| Crystal | Space group | Functional | Heat of formation [eV atom⁻¹] |
|---|---|---|---|
| LiZrRhPb intermetallic | F4̄3m, No. 216 | optB88-vdW | -0.46 |